Formula & Case & Functional & Remark & Si 2p binding energy shift relative to the average inside the Si layer [eV] & Initial-state shift ΔEB of the Si 2p level relative to its mean in the interior of the silicon [eV] & Si 2p final-state shift vs. the mean BE inside the Si layer [eV] \\
\hline
SiO2 on Si(001) under 1.5% biaxial tension & Si atom (bonded to 4 Si at 2.36 to 2.37 Å; 8.7 Å into the Si from the interface) in a stack & PBEsol ΔSCF on HSE06 geometries & atoms' shifts narrowly missed their lab check; one small model of the interface; the frozen core made Si's shifts 12% too large in test molecules & -0.01 & -0.01 & 0.00 \\